crystal, symmetry, functional, calculated density [g/cm3], E_compound − E_competing phases [meV per atom], cohesion energy [eV atom⁻¹], electronic DOS g(EF) [per eV per atom]
Zn3Mg2Sr, No. 63, r2SCAN, 4.10, 32, 1.76, 0.41